Compound	Case	Theory	Remark	ΔΔE_TS (covered − clean, each vs. gas phase) [eV]
the reaction (CH3)3CNH2* → CH3C(CH2)(CH3)NH2* + H* on Rh(111) precovered with 7.9 CO per nm²	1.01 nm² cell	RPBE//rev-vdW-DF2	-	0.60
the reaction Ir(C2H4)2(acac)* → Ir(C2H4)(acac)* + C2H4* on Ir(211) precovered with 7.7 O per nm²	1.82 nm² cell, acac: acetylacetonate	RPBE//rev-vdW-DF2	DFT didn't follow the whole path; the clean surface's value is doubtful; it binds differently on the clean surface	1.75
*CH3OH → *CH3O + *H on CH2CHCHCH2*-precovered Ru(0001), 2.0 CH2CHCHCH2* nm⁻²	1.02 nm² cell	RPBE//rev-vdW-DF2	it binds differently on the clean surface	0.13
the reaction Mo((CH3)3CN)2Cl2* → Mo((CH3)3CN)2Cl* + Cl* on Mo(110) precovered with 3.4 C2H5 per nm²	1.75 nm² cell	RPBE//rev-vdW-DF2	the saddle has no imaginary mode on a rigid slab; the clean surface's value is doubtful	1.71